Calculated properties

Formula & Symmetry & Case & measured & Theory & Remark & Calculated bandgap [eV] \\
\hline
MoTa & P4/nmm & (100) slab, thickness t = 6.4 Å & - & vdW-DF3-opt1 & - & 0.00 \\
Al$_{4}$NiPtRu$_{2}$ & P4mm & (110) slab, thickness t = 6.4 Å & - & hybrid DFT (HSE06) & - & 0.00 \\
Ag$_{2}$CoY$_{8}$ & C2/m & - & - & MS-B86bl & - & 0.00 \\
Cr$_{5}$V$_{4}$ & I4/mmm & (110) slab, thickness t = 18.3 Å & - & hybrid DFT (HSE06) & - & 0.00 \\
ordered Hg$_{0.75}$Zn$_{0.25}$S & Cm & (010) slab, thickness t = 10.1 Å & - & HISS+SOC & - & 2.09 \\
GaIn$_{3}$PSb$_{3}$ & Cm & (010) slab, thickness t = 11.1 Å & - & hybrid DFT (HSE06) & - & 1.24 \\
La4In2O & I4/mmm & (100) surface, 9.8 Å film & - & hybrid DFT (HSE06) & - & 0.00 \\
In5NP3Sb & Cm & - & - & MGGAC & - & 0.00 \\
Y$_{6}$C$_{2}$PS$_{3}$ & C2/m & (010) slab, thickness t = 5.6 Å & - & hybrid DFT (HSE06) & - & 0.00 \\
Sc$_{2}$Se$_{3}$ & R-3m & two-dimensional (2D) nanosheet, 1L & bulk Sc2Se3 (Fddd): band gap = 2.13 eV & DFT (LDA) & - & 1.33 \\
Ca2AuP & Cm & - & - & LDA (VWN) & - & 0.43 \\
SnIn$_{2}$Co$_{2}$Sb & Cm & - & - & DFT (r2SCAN) & - & 0.00 \\
NpTe & Fm-3m & - & - & HSE12s & - & 0.00 \\
Ag3SeF2 & Immm & (010) surface, 10.3 Å film & - & DFT (r2SCAN) & - & 0.00 \\
Al$_{2}$ZnSe$_{4}$ & I-42m & (101) slab, thickness t = 9.7 Å & bulk Al2ZnSe4 (I-4): band gap = 3.5 eV (single crystal, 298 K) & sX-LDA & - & 2.62 \\
HfGeO$_{4}$ & P-42$_{1}$m & (100) slab, thickness t = 11.6 Å & - & hybrid DFT (HSE06) & - & 4.84 \\
GaCuAgTi & F-43m & - & - & AM05 & - & 0.00 \\
Al$_{2}$B$_{2}$P$_{3}$As & P3m1 & - & - & hybrid DFT (HSE06) & - & 0.68 \\
NiCo$_{3}$Mn$_{4}$ & P4/mmm & (110) slab, thickness t = 6.0 Å & - & PBEsol+DMFT & - & 0.00 \\
CoRh & P2/m & (001) slab, thickness t = 12.6 Å & - & DFT (LDA) & - & 0.00 \\
SnC$_{5}$Si$_{2}$ & I-4 & - & - & hybrid DFT (HSE06) & - & 1.78 \\
Cu$_{4}$Au & I4/m & (110) slab, thickness t = 12.4 Å & - & hybrid DFT (HSE06) & - & 0.00 \\
TaMg$_{2}$N$_{3}$ & C2/m & (010) slab, thickness t = 9.2 Å & - & DFT (LDA) & - & 0.56 \\
ordered Mg$_{0.5}$Cd$_{0.5}$S & Pna2$_{1}$ & (100) slab, thickness t = 7.1 Å & - & hybrid DFT (HSE06) & - & 3.45 \\
ordered Li$_{2}$S$_{0.5}$Se$_{0.5}$ & P4/mmm & - & - & DFT (LDA) & - & 2.78 \\
Al$_{7}$NiTi$_{4}$ & Immm & - & - & HSEsol & - & 0.00 \\
In$_{4}$ZrSc$_{5}$ & P4/mmm & (101) slab, thickness t = 9.7 Å & - & optB88-vdW & - & 0.00 \\
Pt4NiAu & P4/mmm & (101) surface, 10.7 Å film & - & hybrid DFT (HSE06) & - & 0.00 \\
Al$_{3}$B$_{5}$N$_{5}$P$_{3}$ & Cm & two-dimensional (2D) nanosheet, 2 monolayers & - & HSEsol & doubtful: the cell may not be fully relaxed & 1.38 \\
ScLa$_{4}$ & I4/mmm & (110) slab, thickness t = 7.7 Å & - & hybrid DFT (HSE06) & - & 0.00 \\
GaAlIr$_{2}$O$_{8}$ & Imm2 & - & - & hybrid DFT (HSE06) & - & 0.00 \\
Ga$_{3}$ZnCo$_{4}$ & R-3m & (10-10) slab, thickness t = 3.5 Å & - & hybrid DFT (HSE06) & - & 0.00 \\